With PBEsol, we obtain for Fe2PtNi (space group R-3m) a bulk modulus of 220 GPa.